{"formula": "orthorhombic AuP2", "sg": "No. 65", "xc": "DFT-r2SCAN", "volume-normalised absorption cross-section of a small spherical particle in water over 400–700 nm [μm²/μm³]": 19, "volume-normalised absorption cross-section of a small spherical particle in water over 700–1350 nm [μm²/μm³]": 8.4}
{"formula": "Y2FeRh4B4", "sg": "Fmmm", "xc": "DFT-r2SCAN", "volume-normalised absorption cross-section of a small spherical particle in water over 400–700 nm [μm²/μm³]": 15, "volume-normalised absorption cross-section of a small spherical particle in water over 700–1350 nm [μm²/μm³]": 3.9}